Task: estimate the r2SCAN meta-GGA result for Ca3In2Se6O18 (R-3c).
Answer: Se–O nearest-neighbor distance 1.67 Å, In–O nearest-neighbor distance 2.15 Å and Ca–O nearest-neighbor distance 2.42 Å

Task: estimate the r2SCAN meta-GGA result for intermetallic CaMg2Au2Al2 (R-3m).
Answer: second-order elastic constant C11 157 GPa, second-order elastic constant C12 52.6 GPa, second-order elastic constant C13 40.5 GPa, second-order elastic constant C33 61.1 GPa, second-order elastic constant C44 32.7 GPa and second-order elastic constant C14 -1.7 GPa